Calculated properties

Crystal; Space group; Case; Functional; Remark; Result; lab value
B2 MnPd; No. 221; (001) in-plane biaxial strain of +1.2%; TM; not the ground state; "mean density of states in a window of roughly ±0.2 eV centred on EF 0.460 states/eV per atom; near-EF spin polarization -44.91 %; largest single-site spin moment (m_max) 3.948 Bohr magnetons; avg. in-plane stress (+ = tension) -0.977 GPa"; unstrained MnPd (CuAuI type, P4/mmm): ordered moment = 4.4 μB (for Mn, 298 K, neutron diffraction)
magnesium nickel thorium nitride (MgNiTh2N4); No. 25; +1.5% shear deformation between [001] and [100]; mTASK; -; mean density of states in a window of roughly ±0.2 eV centred on EF 0.155 states/eV per atom; -
Nb-Rh compound NbRh2; No. 63; in the WRh2 lattice; r²SCAN+rVV10; -; mean density of states in a window of roughly ±0.2 eV centred on EF 0.853 states/eV per atom; -
Ta-Cu compound TaCu3; No. 194; -; HSE; -; mean density of states in a window of roughly ±0.2 eV centred on EF 0.614 states/eV per atom; -